Computed values

1. tetragonal ZrNiSi (I4/mmm): PET-OMat-S (machine-learned potential) (remark: without LO-TO splitting) maximum zone-center phonon frequency (no LO-TO splitting) 375 cm^-1
2. monoclinic Cu2PbS2Se (Cm): PBEsol volume per atom 21.5 A^3/atom